First-principles data

Ge4H, sheet
functional: DFT-PBEsol
electron affinity χ: 4.11 eV

Si6C5Ge (R3), neutral C vacancy (site 3 of 3), 24-atom cell
functional: DFT-PBE
remark: doubtful: the moment doesn't fit the electron count, so bands are partly filled on this k-mesh
calculated highest occupied to lowest unoccupied eigenvalue gap: 0.000 eV

tetragonal YSi₂NbO₈ (I4̄, #82), phosphorus on the oxygen site (P_O) (site 1 of 2), 1 in 16
functional: AM05
remark: doubtful: it includes the strain energy of another functional's geometry
substitution energy: 6.72 eV

MgZn3O4 (Amm2), (010) surface, 11.7 Å film
functional: DFT-PBEsol
IP: 5.97 eV

(100) CaBe2Ge2-type LaNi₂As₂ surface, 6.4 Å film
functional: DFT-PBE
DOS near EF (about ±0.2 eV): 0.689 states/eV per atom

Ca2ScVO6 (I4/m)
functional: DFT-PBE
cell volume per atom: 11.7 A^3/atom

orthorhombic HfGeSi₂O₈ (C222, #21)
functional: DFT-PBEsol
bulk modulus K: 210 GPa

(100) tetragonal TaNiAl₂ surface (I4̄m2, #119), 3.7 Å film
functional: SevenNet-l3i5 (machine-learned potential)
surface energy per unit area: 1.81 J/m²

rhombohedral GaInO₃ (R3, #146)
functional: PBE+U
calculated widest gap in the density of states around EF: 1.700 eV
calculated highest occupied to lowest unoccupied eigenvalue gap: 1.700 eV
experiment: GaInO3 (β-Ga2O3 type, C2/m): band gap 3.3 eV (approximate)

Li2TaNbO6 (Amm2)
functional: DFT-PBEsol
cell volume per atom: 13.9 A^3/atom

trigonal ordered In₀.₅Ga₀.₅N (P3m1, #156), neutral interstitial nitrogen (Nᵢ), 36-atom cell
functional: PBEsol+D3
total spin magnetic moment of the cell: 1.074 Bohr magnetons
highest spin moment of any atom: 0.200 Bohr magnetons

Zn2VAsO7 (Cm), Br substituting for O (site 3 of 5), 1 in 21
functional: DFT-PBE
remark: doubtful: it includes the strain energy of another functional's geometry
substitution energy: 2.85 eV

Ga3AlAs2Sb2 (P3m1)
functional: DFT-PBE
lowest Γ-point phonon frequency excluding acoustic modes (imaginary reported as negative): 38.17 cm^-1

(010) orthorhombic HfZrTiN₃ surface (Imm2, #44), 6.7 Å film
functional: DFT-PBE
DOS near EF (about ±0.2 eV): 0.343 states/eV per atom

(100) tetragonal HfCoNiSi₂ surface (I4̄m2, #119), 5.5 Å film
functional: DFT-PBEsol
average nearest-neighbor distance: 2.310 angstrom
film thickness (nucleus to nucleus): 4.153 angstrom
minimum nearest-neighbour distance: 2.162 angstrom

rhombohedral ordered Hf₀.₇₅Zr₀.₂₅Mo₂ (R3m, #160), neutral molybdenum monovacancy (V_Mo) (site 2 of 4), 36-atom cell
functional: DFT-PBEsol
DOS near EF (about ±0.4 eV): 0.725 states/eV per atom

rhombohedral ordered Hf₀.₅Zr₀.₅NiSn (R3m, #160)
functional: DFT (LDA)
lowest Γ-point phonon frequency excluding acoustic modes (imaginary reported as negative): 117.1 cm^-1

MgZnSiGeO6 (R3)
functional: rigid-ion Morse (force field)
θD from the mean sound velocity: 665.4 K

(110) cubic Na₂S surface (Fm3̄m, #225), 11.3 Å film
functional: DFT-PBE
IP: 4.57 eV

(112̄0) rhombohedral BAlAsSb surface (R3m, #160), 7.8 Å film
functional: HSE03
calculated lowest direct band-gap energy E_dir: 1.361 eV

trigonal ordered Cd₀.₅Mg₀.₃₇₅Hg₀.₁₂₅S₀.₅Se₀.₅ (P3m1, #156)
functional: PET-OMat-S (machine-learned potential)
C44: 14.38 GPa
highest Gamma-point phonon wavenumber of the calculated cell: 318.9 cm^-1
ΔE_mix vs. P3m1 CdMgSSe and P3m1 CdHgSSe: 1.077 meV/atom

(100) monoclinic ordered W₀.₅Mo₀.₅Si₂ surface (C2/m, #12), 7.8 Å film
functional: DFT-PBEsol
average nearest-neighbor distance: 2.531 angstrom
film thickness (nucleus to nucleus): 6.303 angstrom
minimum nearest-neighbour distance: 2.519 angstrom

ferrite (Fe), (001) face, 17.0 Å film
functional: DFT-PBE
magnetization M: 2.39 μ_B/atom

trigonal CaCd₂As₂ (P3̄m1, #164)
functional: GLLB-SC
calculated bandgap: 0.76 eV